{"compound": "YbNi4Au", "space_group": "F-43m", "system": "neutral missing Yb atom, supercell size: 24 atoms", "method": "mBEEF", "remark": "doubtful; 4f moments left out", "net spin moment of the cell [μB]": 11.75}
{"compound": "Mn2FeCo(100) surface", "space_group": "I-4m2", "system": "5.2-Å-thick slab", "method": "DFT (PBEsol)", "remark": "doubtful", "net moment [μB per atom]": 1.43}